{"compound": "orthorhombic TaW2C2N", "space_group": "Amm2", "method": "phonons alone in r²SCAN, at 300 K", "electron mean free path at 300 K [nm]": 27.8}
{"compound": "tetragonal Pd2AgCd", "space_group": "I4/mmm", "method": "phonons alone in PBEsol, at 300 K", "electron mean free path at 300 K [nm]": 58.2}